Calculated properties

- surface reaction CH2C(ads) + O(ads) → CHC(ads) + OH(ads) on Ru(10-11): optB88-vdW//rev-vdW-DF2 (remark: not checked against measurements) reaction energy for separately adsorbed reactants and products 0.35 eV
- reaction of adsorbed Al(CH3)2 with adsorbed MoCl5 to form adsorbed Al(CH3)2Cl and MoCl4 on Mo(111): r²SCAN+rVV10//rev-vdW-DF2 (remark: this method puts whole depositions too far uphill) reaction energy for separately adsorbed reactants and products -0.58 eV